Computed values

At the optB88-vdW level, K2Li4BiAs (Pmm2) shows a harmonic average of the effective mass of holes over crystal directions of 0.209 m0 and a highest phonon frequency at q = 0 for the cell used in the calculation of 415.1 1/cm.
At the PET-MAD-S 1.6 (machine-learned potential) level, MgCdAl4O8 (F-43m) shows a lowest zone-center optical phonon frequency (negative if imaginary) of 164.9 1/cm, a direction-averaged lattice contribution to the thermal conductivity at 300 K of 11.01 W/m·K and a κl,avg (300 K, no isotope scattering) of 11.18 W/m·K.
At the hybrid DFT (HSE06) level, CaCu2SiSe4 (I-42m) shows a C13 of 46.59 GPa, a C33 of 45.12 GPa, a C44 of 22.68 GPa, a Poisson's ratio from the Hill-averaged bulk and shear moduli of 0.373, an isotropic aggregate VP of 3.935 km/s and a transverse sound velocity vt of the polycrystalline aggregate of 1.773 km/s.
According to DFT-PBEsol, ScIrZn2 (I4/mmm) has a lowest zone-center optical phonon frequency (negative if imaginary) of 128.7 1/cm, an ab-plane electron-phonon resistivity at 300 K of 16.38 micro-ohm cm, a ρph(300 K) along c of 22.59 micro-ohm cm, an electron-phonon coupling constant λ of 0.400 and a conduction-electron mean free path at 300 K of 7.758 nm.
At the hybrid DFT (HSE06) level, Cu2SiS3 (Cmc2_1) ((010) biaxial strain, ε = +1.5%) shows a calculated band-gap energy of 2.34 eV. Experiment gives unstrained Cu2SiS3 (phase not stated) a band gap of 2.56 eV.
At the PET-MAD-S 1.6 (machine-learned potential) level, SrLi2Al3 (P6/mmm) shows a formation energy of -0.20 eV/atom.
According to DFT (LDA), Nb2MoO8 (P1) ((001) biaxial strain, ε = +2.4%) has a mean atomic volume of 14.0 Å³/atom.
At the PET-OMAD-S (machine-learned potential) level, SnSi4Ge2C (Pm) shows a lowest zone-center optical phonon frequency (negative if imaginary) of 66.02 1/cm.
At the PET-OMat-S (machine-learned potential) level, FeGaPb (F-43m) (remark: not the ground state) shows a Hill shear modulus of 5.30 GPa, a polycrystalline Young's modulus (Hill) of 15.43 GPa, a C11 of 66.04 GPa, a C12 of 55.06 GPa, a C44 of 5.18 GPa and a Poisson's ratio from the Hill-averaged bulk and shear moduli of 0.456.
At the DFT (r2SCAN) level, ZnPbBiSb (Cc) shows a mean atomic volume of 34.5 Å³/atom.
According to DFT (LDA), ordered Hf0.5Zr0.5B2 (Pmmm) has a mean atomic volume of 9.7 Å³/atom.
According to hybrid DFT (HSE06), CaZrP2 (R-3m) has an electronic DOS in a window of about ±0.2 eV centered on the Fermi energy of 0.087 states/eV per atom.
According to HSE12, Mg2CdNd (Fm-3m) has an incompressibility of 99 GPa.
At the GFN1-xTB (tight binding) level, ordered Ga0.8Al0.2P0.8Sb0.2 (Imm2) ((001) biaxial strain, ε = -1%) shows a strain energy per atom of 1.493 meV/atom and a mean biaxial stress (tension positive) of -1.038 GPa.
According to DFT (r2SCAN), BaZn (R-3m) has an ab-plane electron-phonon resistivity at 300 K of 43.31 micro-ohm cm, a ρph(300 K) along c of 93.58 micro-ohm cm, an electron-phonon coupling constant λ of 0.314 and a conduction-electron mean free path at 300 K of 6.734 nm.
According to DFT-PBEsol, Ta5Pt (Cmmm) has an incompressibility of 230 GPa.
At the DFT (LDA) level, CaGaAlSe4 (Cmcm) shows a calculated band-gap energy of 0.76 eV.
At the DFT-PBEsol level, Hf2ZrTa3Mn6 (Cmmm) (remark: doubtful: it relaxed to a cell whose proportions differ from the given one's by over 8%) shows a mean atomic volume of 14.5 Å³/atom.
At the PET-OMat-S (machine-learned potential) level, Cs2PbMnBr6 (P-3m1) shows a C11 of 13.88 GPa, a C12 of 5.84 GPa, a C13 of 2.35 GPa, a C33 of 30.45 GPa and a C44 of -0.66 GPa.
According to PET-OMAD-S (machine-learned potential), Ge2Sn3 (R3m) (+4.5% biaxial strain in the (0001) plane) has a lowest zone-center optical phonon frequency (negative if imaginary) of 27.24 1/cm.
At the hybrid DFT (HSE06) level, Be2SSe (P-4m2) (-0.8% uniaxial strain along [110]) shows a calculated minimum direct band gap of 3.637 eV.
At the DFT (r2SCAN) level, ordered PbCdS1.5Te0.5 (Cm) shows a harmonic average of the effective mass of holes over crystal directions of 0.506 m0.
According to hybrid DFT (HSE06), Ti4MoAl3 (P4/mmm) (remark: doubtful: it includes the strain energy of another functional's geometry) has a formation energy of -0.36 eV/atom.
At the hybrid DFT (HSE06) level, Sr2CdC3N6 (C2/m) shows a calculated band-gap energy of 4.05 eV.